DFT results

We ran MN12-SX on Mo2CrSi6 [C222, #21] and found that its theoretical bandgap is 0.7 eV.